Simulation summary

Hf(0001) on HfO2(001) (tetragonal zirconia structure) was studied in r2SCAN+rVV10 (remark: this method failed a lab check: a work of adhesion's change between two substrates), where its reversible work per unit area to separate the interface into two free surfaces equals 2.37 J m-2, its metal–substrate work of adhesion W<sub>a</sub> (not exceeding 2σ_metal) equals 2.37 J m-2 and its θ<sub>c</sub> equals 84.6 deg.

Within r2SCAN+rVV10, the K<sub>3</sub>As(10-10) [P6<sub>3</sub>/mmc]/CuGaSe<sub>2</sub>(103) [I-42d] interface is found to have a work per unit area to separate the interface into two free surfaces of 0.980 J m-2, a shortest interatomic distance across the interface of 2.42 Å and a dipole-induced potential shift at the interface of -3.15 eV.

Within r2SCAN+rVV10, Fm-3m LaMg3(110) on P21/c La2SiO5(100), fit 2 (remark: this method failed a lab check: work of separation) is found to have a work per unit area to separate the interface into two free surfaces of 1.10 J m-2.

Within r2SCAN+rVV10, the WC(11-20) [P-6m2]/Pt<sub>2</sub>Ge(11-21) [P-62m] interface is found to have a work per unit area to separate the interface into two free surfaces of 4.07 J m-2, a shortest interatomic distance across the interface of 2.01 Å and a contact potential difference Φ(film) − Φ(substrate) of -0.593 eV.

Within r2SCAN+rVV10, the Ni(111)/Sb<sub>2</sub>O<sub>3</sub>(100) interface (remark: this method failed a lab check: a work of adhesion's change between two substrates) is found to have a reversible work per unit area to separate the interface into two free surfaces of 0.780 J m-2, a metal–substrate work of adhesion W<sub>a</sub> (not exceeding 2σ_metal) of 0.779 J m-2 and a θ<sub>c</sub> of 133 deg.

Within r2SCAN+rVV10, the MgB<sub>9</sub>N(10-11) [R-3m]/RbAgO(110) [I4/mmm] interface is found to have a work per unit area to separate the interface into two free surfaces of 1.56 J m-2, a shortest interatomic distance across the interface of 1.47 Å and a dipole-induced potential shift at the interface of 3.97 eV.

Within r2SCAN+rVV10, the Ba<sub>2</sub>ZnO<sub>3</sub>(001) [C2/c]/Al<sub>2</sub>O<sub>3</sub>(100) [C2/m] interface is found to have a work per unit area to separate the interface into two free surfaces of 1.11 J m-2, a shortest interatomic distance across the interface of 1.84 Å and a dipole-induced potential shift at the interface of -1.88 eV.

Within r2SCAN+rVV10, the ZnPdF<sub>6</sub>(01-12) [R-3]/RhF<sub>3</sub>(01-12) [R-3c] interface is found to have a work per unit area to separate the interface into two free surfaces of 1.73 J m-2, a shortest interatomic distance across the interface of 1.97 Å and a dipole-induced potential shift at the interface of -0.169 eV.

Within r2SCAN+rVV10, the TiN(100) [Fm-3m]/Zn<sub>3</sub>P<sub>2</sub>(001) [P4<sub>2</sub>/nmc] interface (remark: this method failed a lab check: work of separation) is found to have a work per unit area to separate the interface into two free surfaces of 0.688 J m-2.

the Si<sub>3</sub>N<sub>4</sub>(11-20) [P6<sub>3</sub>/m]/MgF<sub>2</sub>(110) [P4<sub>2</sub>/mnm] interface was studied in r2SCAN+rVV10, where its work per unit area to separate the interface into two free surfaces equals 1.54 J m-2, its shortest interatomic distance across the interface equals 1.71 Å and its dipole-induced potential shift at the interface equals 0.580 eV.

P63/mmc Ti3Al(0001) on P63/mmc MoSe2(0001) was studied in r2SCAN+rVV10 (remark: this method failed a lab check: work of separation), where its work per unit area to separate the interface into two free surfaces equals 1.53 J m-2.

the VB<sub>2</sub>(10-11) [P6/mmm]/Ni<sub>2</sub>Si(101) [Pnma] interface was studied in r2SCAN+rVV10, where its work per unit area to separate the interface into two free surfaces equals 3.47 J m-2, its shortest interatomic distance across the interface equals 1.99 Å and its contact potential difference Φ(film) − Φ(substrate) equals -0.248 eV.